Calculated properties

Crystal & System & Functional & Nearest-neighbor Bi-Te distance (charge state 0) [Å] & Bi off-site displacement, q = 0 [Å] \\
\hline
monoclinic arsenic telluride & bismuth substituting for arsenic (Bi$_{\mathrm{As}}$), at the 4i position with 3 Te nearest neighbours at 2.67 Å on average & DD-RSH-CAM & 2.89 & 0.35 \\